Computed values

## Zn2SnO4 (P4122) doped with Sb on 3.12% of the Zn sites (7.7×10²⁰ cm⁻³), charge-neutral periodic doping, site bonded to 4 oxygen atoms, cell fixed to the undoped r2SCAN lattice, dopant site symmetry 2, no spin-orbit interaction
LAK on r2SCAN geometries results
remark: the same calculation in HSE06 missed its lab check
theoretical Δ(E_C − E_V) of the pristine host with the same density n of jellium-compensated electrons: -0.004 eV
optical bandgap increase of the undoped host with as many excess electrons in a homogeneous neutralizing background: 0.940 eV
optical effective mass m*_opt of the dopant-free host with as many extra electrons and a uniform neutralizing background: 0.399 m_e
bare plasma frequency ω_p of the dopant-free host with equally many electrons in jellium: 1.63 eV

## adsorbate-free 4H-SiC(11-20) surface, surface Si atom (bonded to 3 C, and to N of the adsorbate; level with the adsorbate-free surface's top heavy atom) beside intact adsorbed SiMe3(NMe2), surface coverage 0.93 nm⁻²
PBEsol ΔSCF on r2SCAN+rVV10 geometries results
remark: its lab check passed, but had no case like this; at best metastable, as a reacted form is lower
Si 2p3/2 binding energy (referenced to the vacuum level of the adsorbate-free surface, calibrated to one measured line): 105.77 eV
ΔBE(Si 2p3/2) vs. the substrate peak: 0.20 eV

## Ta3N5 (space group Cmcm), Pt on Ta's site, on the 8f site with 6 N neighbours at a mean 2.09 Å
HSE06 results
remark: spin-orbit coupling matters here, and is left out; less sure for a partly filled d or f shell; a charge may not be stable
(-3/-1) CTL above the VBM: 2.11 eV
(-3/-1) CTL below the CBM: 0.16 eV

## hexagonal La2O3 (space group #164), Ge on the La site, charge -3, atom: O with 3 La at 2.28 to 2.33 Å, 2.5 Å from the defect
r2SCAN ΔSCF results
remark: such values missed their lab check
oxygen 1s core-electron binding energy minus its value at the same site in the defect-free lattice: -0.77 eV
ΔE_B(O 1s) relative to the perfect-crystal O site average: -0.64 eV
initial-state term of ΔE_B(O 1s) (defective minus perfect crystal, same site): -0.68 eV
final-state contribution to the O 1s core-level shift relative to the same site in the perfect crystal: -0.09 eV

## Si dangling bond (backed by three C) with added OH near the interface of SiO2 on the polar faces of 4H-SiC (model 3), interface 1 (SiO2 on the silicon face, (0001), of 4H-SiC), 0.7 Å into the 4H-SiC
HSE06 results
remark: one site in one model; shallow levels aren't counted; a lower structure may be missing; its depth differs with its charge
charge state of lowest formation energy for E_F from E_v to E_c of 4H-SiC: 0.00 e

## amorphous In-Ga-Zn oxide (In:Ga:Zn = 4:2:3), O atom (neighbours Ga at 2.04 Å (which has 5 O), Zn at 2.06 Å (4 O), In at 2.11 Å (4 O), In at 2.26 Å (6 O); 2.77 Å from the defect) at an O vacancy (charge +2; the missing O was bonded to 1 In, 1 Ga and 1 Zn; nearest metals In at 2.3 Å, Zn at 2.7 Å, Zn at 2.7 Å, Ga at 3.2 Å and Ga at 3.4 Å)
HSE06 ΔSCF on r2SCAN geometries results
remark: not checked against measurements; a learned potential made the glass; includes a lasting rearrangement of the glass; without the cell's charged background, about 0.2 eV higher per unit of positive charge
O 1s XPS binding energy shift vs. the mean over O atoms in the defect-free film: 0.16 eV

## amorphous indium gallium oxide with an atomic In:Ga ratio of 1:2, Ga atom (bonded to 4 O; to 6 O without the defect; 2.18 Å from the defect) at an O vacancy with one H 3.4 Å away (charge +1; as H on metal; the missing O was bonded to 1 In and 3 Ga; the metals nearest to the vacant site are Ga at 1.8 Å, Ga at 2.0 Å, Ga at 2.2 Å, In at 2.7 Å and Ga at 3.3 Å)
r²SCAN results
remark: not checked against measurements; a learned potential made the glass; without the cell's charged background, about 0.2 eV higher per unit of positive charge; with the core hole its sign may differ
Ga 1s BE shift (initial state only) vs. mean Ga BE of the defect-free film: 0.34 eV
initial-state Ga 1s core-level binding energy shift relative to the same atom in the defect-free structure: 0.28 eV

## cubic AlAs (space group #216), under [111] uniaxial compressive stress
r²SCAN results
remark: past the first instability in r2SCAN
d_min(Al–As) at peak stress (neighbor pairs of the unstrained lattice): 2.35 angstrom
longest Al-As distance at maximum stress among pairs that are neighbours in the undeformed lattice: 2.47 angstrom

## saddle point for the gas-phase SiH3N(CH3)2 + O → SiH3N(CH2)(CH3) + OH abstraction reaction, reaction in the triplet state
ωB97X-D3(BJ) results
C-H distance (breaking bond): 1.17 angstrom
C-H Mayer bond order (breaking bond): 0.80
O···H separation in the nascent bond: 1.53 angstrom
Mayer bond order of the developing oxygen–hydrogen bond: 0.21

## single Br atom on free-standing nanoporous graphene (one hexagon of six C atoms removed, 6 pore-edge atoms substituted by O)
r2SCAN+rVV10 results
remark: r2SCAN+rVV10 missed the one such barrier measured
penetration TS energy referenced to an adatom on the defect-free sheet: 1.14 eV

## a-InGaZnO (In:Ga:Zn = 3:1:1), 14 Ga atoms, quenched sample no. 5, free of defects
r2SCAN with semicore states results
remark: such values missed their lab check; a learned potential made the glass
mean absolute ⁷¹Ga quadrupolar coupling constant C_Q over all sites: 17.8 MHz
mean gallium-71 quadrupolar coupling magnitude C_Q for the 9 atoms with 4 oxygen nearest neighbours: 20.5 MHz
mean gallium-71 quadrupolar coupling magnitude C_Q for the 4 atoms with 5 oxygen nearest neighbours: 14.1 MHz

## amorphous indium zinc oxide with an atomic In:Zn ratio of 1:3, Zn atom (bonded to 4 O; 3.37 Å from the defect) at an O vacancy (charge +2; the missing O was bonded to 4 Zn; nearest metals Zn at 1.5 Å, Zn at 1.9 Å, Zn at 2.8 Å, Zn at 2.9 Å and Zn at 3.0 Å)
r²SCAN results
remark: such values missed their lab check; a learned potential made the glass; includes a lasting rearrangement of the glass
⁶⁷Zn NMR quadrupolar coupling parameter C_Q: 17.3 MHz
EFG asymmetry parameter η: 0.56